According to BEEF-vdW, the (110) surface of Ti5Co3Al2 (space group P4/mmm) (4.0 Å film) (remark: doubtful: it includes the strain energy of another functional's geometry) has a surface formation energy of 1.80 J/m².
At the PBEsol level, KTlCdSnTe4 (space group I222, no. 23) (remark: without LO-TO splitting) shows a highest phonon wavenumber at q = 0 (without LO–TO splitting) of 185 cm-1.
According to PET-OMAD-S (machine-learned potential), Hg substituting for Zn in ScPt6Zn (space group P4/mmm, no. 123) (1 in 4) has a substitutional energy of 1.36 eV.
At the PBEsol+D3(BJ) level, a sheet of Sb2AsSe2 (space group C2/m) (1 layer) shows an ionization potential (IP) of 4.14 eV.
According to PBEsol, In substituting for Zn in Ni4Cu3Zn (space group I4/mmm, no. 139) (1 in 4) has a DOS within ~0.4 eV of EF of 1.143 states/eV per atom.
According to r2SCAN, a neutral Hf-on-Pd antisite defect (next to 1 Ag, 5 Hf and 4 Pd) in Hf2Pd3Ag (space group P4mm, no. 99) (24-atom cell) has a DOS within ~0.4 eV of EF of 0.483 states/eV per atom.
According to mBEEF, Rh substituting for Ir in Y4IrIn (space group F-43m) (1 in 4) has a DOS within ~0.4 eV of EF of 0.799 states/eV per atom.
At the HSE06 level, the (001) surface of ε-Cu3Sn (space group Pmmn, no. 59) (14.3 Å film) (remark: doubtful: it includes the strain energy of another functional's geometry) shows a surface formation energy of 0.90 J/m².